Computed values

Within hybrid DFT (HSE06), α-boron suboxide is found to have a lattice parameter a of 5.358 Å and a cell parameter along the c axis of 12.263 Å. As measured, it has a = 5.367, c = 12.325 Å.
cesium silver fluoride (Cs2AgF4) (space group Cmce, No. 64) was studied in AM05, where its spin moment at the Ag site equals 0.52 Bohr magnetons.